Calculations on BaPtAuSn2 (P4/nmm) with r2SCAN meta-GGA yield an atomic volume of 25.1 Å^3/atom.
With r2SCAN meta-GGA, we obtain for LaBaF5 (C2/c, no. 15) an atomic volume of 16.5 Å^3/atom.
Calculations on TiMgN2 (R-3m, no. 166) with HSE06 hybrid DFT yield an atomic volume of 9.7 Å^3/atom.
With DFT (PBEsol), we obtain for MgHg12 (Im-3) an atomic volume of 23.0 Å^3/atom.
With r2SCAN meta-GGA, we obtain for AlGa3P4 (I-42m, no. 121) an atomic volume of 20.3 Å^3/atom.
With r2SCAN meta-GGA, we obtain for Gd4SiS3 (I4/mmm, no. 139) an atomic volume of 22.9 Å^3/atom.
With r2SCAN meta-GGA, we obtain for Ga3Mn5 (P63/mcm, no. 193) an atomic volume of 14.8 Å^3/atom.
With r2SCAN meta-GGA, we obtain for InGeO3 (P-31m) an atomic volume of 14.6 Å^3/atom.
With r2SCANh, we obtain for LaAgO2 (R-3m) an atomic volume of 19.4 Å^3/atom.
With r2SCAN meta-GGA, we obtain for Co4KSb12 (Im-3, no. 204) an atomic volume of 22.5 Å^3/atom.
Calculations on SnHgK2Te4 (I-42m, no. 121) with r2SCAN+rVV10 yield an atomic volume of 33.8 Å^3/atom.
Calculations on As16Te3 (R-3m) with r2SCAN+rVV10 yield an atomic volume of 23.4 Å^3/atom.